Simulation summary

WC gives NaLiPb2S3 (Cm) (remark: doubtful: the cell and its end members may not have kept one structure) an excess enthalpy over a mechanical mixture of C2/m Na2Pb2S3 and C2/m Li2Pb2S3 of 18.63 meV/atom.